Computed values

Q: What does DFT-PBEsol give for a neutral C interstitial in MnPd8 intermetallic (I4/mmm, tetragonal) (27-site supercell)?
A: The DOS within ~0.4 eV of EF is 1.065 states/eV per atom, the spin polarization around the Fermi energy is 12.56 %, the net spin magnetic moment per cell is 14.35 μB and the maximum local spin moment is 3.866 μB.

Q: What does DFT-r2SCAN give for a Ge atom occupying a P lattice site (site 1 of 2) in Ga4P3Sb (Amm2, orthorhombic) (16.7% Ge substitution)?
A: The unit cell dimension a is 3.968 Å, the lattice parameter b is 8.050 Å, the c-axis length is 11.29 Å, the mean distance between the dopant and its 4 nearest neighbours is 2.424 Å and the atomic volume change ΔΩ/Ω0 is 1.243 %.

Q: What does HSEsol give for Pd5AuAl6 intermetallic (P2/m, monoclinic)?
A: The DOS within ~0.4 eV of EF is 0.221 states/eV per atom.

Task: estimate the HISS result for neutral Mn on the Cl site in HMnOCl (Cmc2_1, orthorhombic) (32-site supercell).
Answer: theoretical largest eigenvalue gap in the neighborhood of the Fermi level 1.484 eV, theoretical energy of the lowest unoccupied state relative to the highest occupied state 1.484 eV, net spin magnetic moment per cell 4 μB and maximum local spin moment 4.472 μB

Q: What does EAM (force field) give for Cu2NiPd4 (C2/m)?
A: The atomic volume is 13.6 Å³/atom.

Q: What does MACE-MPA-0 (machine-learned potential) give for FeMn2Pd2Ni3 (P2/m) (remark: not the ground state)?
A: The GH is 69.46 GPa, the Young's modulus E in the Hill approximation is 181.2 GPa, the highest zone-center phonon frequency of the computed cell is 258.4 cm⁻¹, the ν_VRH is 0.304, the aggregate compressional wave velocity VP is 5.308 km/s and the polycrystalline transverse sound velocity is 2.816 km/s.

Task: estimate the DFT-r2SCAN result for ZrNbTa2SiGe (Imm2, orthorhombic).
Answer: DOS within ~0.4 eV of EF 0.407 states/eV per atom and ΔE_mix vs. P4mm ZrNbTa2Ge2 and P4mm ZrNbTa2Si2 0.636 meV atom⁻¹

Q: What does HSE12s give for Rh substituting for Ge in FeGe2 (I4/mcm) (1 in 16)?
A: The DOS within ~0.4 eV of EF is 0.296 states/eV per atom, the spin polarization around the Fermi energy is -2.32 %, the net spin magnetic moment per cell is 20.09 μB and the maximum local spin moment is 2.976 μB.

Task: estimate the DFT-HSE06 result for strontium calcium zirconium nitride (Sr3CaZr4N8) (C2/m, monoclinic).
Answer: atomic volume 14.1 Å³/atom

Task: estimate the r²SCAN+rVV10 result for a Ru atom occupying a Fe lattice site (site 2 of 3) in lithium niobium iron oxide (Li4NbFe3O12) (P2, monoclinic) (1/6 substitution) (remark: not the ground state).
Answer: net spin magnetic moment per cell 18 μB and maximum local spin moment 2.375 μB

Q: What does DFT-HSE06 give for the (10-10) face of Cu5In intermetallic (P-62m, hexagonal) (4.0 Å thick film) (remark: doubtful: it includes the strain energy of another functional's geometry)?
A: The surface energy σ is 1.40 J/m2.

Task: estimate the optB88-vdW result for an Al atom occupying a Ge lattice site (site 7 of 7) in Pt5Ni3Ge7Si (Pm, monoclinic) (1/21 substitution).
Answer: DOS within ~0.4 eV of EF 0.308 states/eV per atom